Simulation summary

## InGaZnO$_4$ [P2/m], Sn$_\text{Ga}$-N$_\text{O}$, Ga and Zn ordered in rows, charge +1, spin 1/2, on the O site with 2 Ga and 2 Zn at a mean 2.03 Å, about C1 symmetry, nucleus: Ga with 4 O at 1.86 to 2.23 Å and 1 N at 1.92 Å, 1.92 Å from the atom with the most spin
DD-PBE0 on HSE06 geometries results
remark: the isotropic part lacks core polarization
gallium-69 contact hyperfine constant: -101 MHz
axial hyperfine coupling constant b of ⁶⁹Ga (with A∥ = a + 2b): -1.19 MHz

## wurtzite GaN [P6$_3$mc], W$_\text{i}$ defect, charge +3, spin 1/2, about Cs symmetry, nucleus: Ga with 4 N at 1.86 to 2.12 Å and 1 Ga at 2.48 Å, 3.29 Å from the atom with the most spin, mean of 2 alike
PBEsol on HSE06 geometries results
remark: the isotropic part lacks core polarization
gallium-69 contact hyperfine constant: 99.1 MHz
axial hyperfine coupling constant b of ⁶⁹Ga (with A∥ = a + 2b): 3.91 MHz

## β-Ga$_2$O$_3$, V$_\text{O}$-N$_\text{O}$, charge +2, spin 1/2, on the O site with 4 Ga at a mean 2.01 Å and the O site with 3 Ga at a mean 1.87 Å, about C1 symmetry, nucleus: Ga with 3 O at 1.83 to 1.87 Å and 1 N at 1.90 Å, 1.9 Å from the atom with the most spin
PBEsol on HSE06 geometries results
remark: the isotropic part lacks core polarization
gallium-69 contact hyperfine constant: -107 MHz
axial hyperfine coupling constant b of ⁶⁹Ga (with A∥ = a + 2b): 2.63 MHz

## zinc-blende GaP [F-43m], vacancy of Ga next to a vacancy of P, charge -3, spin 1/2, about Cs symmetry, nucleus: Ga with 3 P at 2.42 to 2.53 Å and 1 Ga at 2.82 Å, 3.46 Å from the atom with the most spin, mean of 2 alike
r²SCAN on HSE06 geometries results
remark: the isotropic part lacks core polarization; in a test radical the isotropic part was over 25% off the all-electron value
gallium-69 contact hyperfine constant: 265 MHz
axial hyperfine coupling constant b of ⁶⁹Ga (with A∥ = a + 2b): 11.6 MHz